{"formula": "SrAuP", "sg": "P2₁3", "case": "(001) face, 13.1 Å thick", "xc": "rev-vdW-DF2", "remark": "doubtful: it includes the strain energy of another functional's geometry", "E_surf [J m⁻²]": 0.86}
{"formula": "MgCo₄Ga₃", "sg": "R3̄m", "case": "(112̄0) face, 4.0 Å thick", "xc": "PBEsol", "E_surf [J m⁻²]": 1.77}
{"formula": "V3Rh2Pt", "sg": "P4/mmm", "case": "(110) surface, 7.6 Å film", "xc": "LDA", "remark": "doubtful: it includes the strain energy of another functional's geometry", "E_surf [J m⁻²]": 3.09}
{"formula": "YSc2Ni3", "sg": "P4/mmm", "case": "(110) surface, 9.0 Å film", "xc": "HSE12s", "remark": "doubtful: it includes the strain energy of another functional's geometry", "E_surf [J m⁻²]": 1.20}
{"formula": "α-Cu₂V₂O₇", "case": "(010) face, 10.2 Å thick", "xc": "MACE-MPA-0 (machine-learned potential)", "remark": "not the ground state", "E_surf [J m⁻²]": 0.22}
{"formula": "MoCu", "sg": "P4/mmm", "case": "(110) face, 5.4 Å thick", "xc": "HSE06", "remark": "doubtful: it includes the strain energy of another functional's geometry", "E_surf [J m⁻²]": 2.71}
{"formula": "NbZnGa", "sg": "P4/nmm", "case": "(100) face, 7.3 Å thick", "xc": "PBEsol", "E_surf [J m⁻²]": 2.13}
{"formula": "La2YSb2", "sg": "P4/mbm", "case": "(101) surface, 7.7 Å film", "xc": "PET-OMat-S (machine-learned potential)", "E_surf [J m⁻²]": 0.99}